Simulation summary

Compound & Space group & System & Functional & Remark & Result \\
\hline
quartz (SiO₂) & P3₂21 & complex of fluorine replacing oxygen and a vacant silicon site, charge 0, spin 1/2, about C1 symmetry, nucleus: O with 1 Si at 1.65 Å, with the most spin & HSE06 & - & PAW-sphere p spin population of the atom 0.720 electrons \\
clean TiN(100) & - & N atom (bonded to 2 C and Si, and to Ti of the surface) of intact adsorbed SiMe3(NMe2), adsorbed at a surface density of 0.86 × 10¹⁴ per cm² & r2SCAN ΔSCF on r2SCAN+rVV10 geometries & not checked against measurements; the hole is probably overscreened in this small cell & shift in nitrogen 1s binding energy, after adding the work function of the surface without adsorbate, from that of N bonded to 2 C and one Si in N,N-dimethyltrimethylsilylamine vapour -0.41 eV; core-hole screening contribution to the N 1s BE shift with respect to N bonded to 2 C and one Si in the free Me3SiNMe2 molecule, with the pre-adsorption work function added -1.97 eV \\
gas-phase reaction AlH2(CH3) → AlH(CH2) + H2 & - & - & PBE0-D3(BJ) & not checked against measurements & heat of reaction, ΔH, at 298 K 280.0 kJ mol⁻¹; entropy change of the reaction at 298 K and 1 bar 109 J/(mol K) \\
amorphous InGaZnO₄ & - & Ga atom (neighbours O at 1.82, 1.84, 1.85 and 1.92 Å; nearest metal In at 3.03 Å; 2.58 Å from the defect) at interstitial H (charge 0; as H on metal; nearest metals Zn at 1.8 Å, Ga at 2.5 Å, Ga at 2.6 Å, Ga at 2.8 Å and Zn at 2.9 Å) & HSE06 on r2SCAN geometries & a learned potential made the glass; the structure isn't a minimum in HSE06; this method's Ga and In couplings were 30 to 70% too small in two measured radicals; the isotropic part lacks core polarization; this form is never the stable one in HSE06 & ⁶⁹Ga isotropic hyperfine coupling constant -35.0 MHz; ⁶⁹Ga hyperfine tensor eigenvalue closest to zero -33.9 MHz; intermediate-magnitude principal value of the ⁶⁹Ga hyperfine tensor -34.6 MHz; gallium-69 principal hyperfine parameter A of largest magnitude -36.4 MHz \\
amorphous Si2N2O & - & reaction Si-O + H2 → Si-H + H-O of one molecule with one Si-O bond, mean over 3 typical bonds & PBE0-D3(BJ) on r2SCAN+rVV10 geometries & barely checked against measurements; a learned potential made the glass; probably about 0.2 eV too low, to judge by coupled cluster on molecules; at some sites the attacked bond doesn't fully break & ETS (vs. free gas + empty glass) 2.83 eV; reaction barrier measured from the molecule's most stable state beside the bond 2.73 eV \\
the transition state for diffusion of H into the Pt(111) surface & - & 2.1 H atoms/nm², between its most stable site up to 2.15 Å deep and that 2.15 to 4.3 Å deep & rev-vdW-DF2 & - & ν⊥(H) (lower of two modes perpendicular to the path, fixed host) 1335 cm⁻¹; higher of the two H vibrational frequencies perpendicular to the path (host atoms fixed) 1341 cm⁻¹ \\
water molecule taken up intact or as two OH groups by an amorphous oxide of indium, gallium and zinc in the atomic ratio 2:1:1 & - & at a site beside a void where it rests at charge 0 as two hydroxyls, with O bonded to Zn at 2.07 Å, In at 2.16 Å, In at 2.55 Å, and O bonded to Zn at 1.99 Å, In at 2.10 Å, Fermi level at the conduction band minimum, against water vapour & DD-PBE0 & a learned potential made the glass; not checked against measurements, and a related check on crystals missed; without dispersion; one site in one model; includes a lasting rearrangement of the glass & E_form, charge state 0 -1.04 eV \\
3C-SiC & F-43m & Sr on Si's site, charge +2, 2 unpaired electrons, no free-carrier scattering & r2SCAN + T-matrix and Boltzmann transport & this method missed its lab check on dopants that give free carriers; the defect's scattering is probably a little low; leaves out scattering by the defect's spin or reorientation; may not be converged in the phonon mesh & κL at 300 K with 1 × 10¹⁷ defects/cm³ 502 W m⁻¹ K⁻¹; phonon thermal conductivity at 300 K and a defect density of 1 × 10¹⁸ cm⁻³ 480 W m⁻¹ K⁻¹; 300 K lattice thermal conductivity at a defect density of 1E19 cm-3 380 W m⁻¹ K⁻¹; κL at 300 K with 1 × 10²⁰ defects/cm³ 179 W m⁻¹ K⁻¹ \\